DFT results

A 2D slab of rhombohedral AlSb [R-3m, #166] (2-layer-thick film) was studied in rev-vdW-DF2 (remark: doubtful: two programs disagree under rev-vdW-DF2), where its cleaving energy equals 0.54 J/m².

A sheet of Janus PtSSe [P3m1] (2 layers) was studied in PBE+D3(BJ), where its cleaving energy equals 0.71 J/m².